1. BaFGaO4Sr2 (space group I4/mcm), F vacancy: r2SCAN with HSE06 band edges (+/0) donor level above the valence band 3.64 eV, (+/0) donor level below the conduction band 2.09 eV, (0/−) acceptor level above the valence band 5.06 eV, (0/−) acceptor level below the conduction band 0.67 eV